DFT results

Within DFT (PBE), TaOs$_{2}$Be in #225 is found to have a ρ of 16.75 g/cc, an energy of cohesion of 7.36 eV per atom and a Fermi-level density of states of 0.71 per eV per atom.